DFT results

r2SCAN+rVV10 run on Cu4I3Cl [P-43m] finished: magnetic moment per atom = 0.00 μ_B/atom
VASP (PBEsol) run on ZnTe with 10^19.7 arsenic dopant atoms per cubic centimetre, synthesized at 690 °C with the anion share set to 0.2 finished: log₁₀ of the free-hole density nh in cm⁻³ = 19.70, acceptor level above the valence band maximum = 0.0447 eV, log₁₀ of the charge carried by compensating defects in e per cm³ = 13.58, log10 dopant solubility [cm^-3] = 20.15, dopant chemical potential relative to saturation = -0.198 eV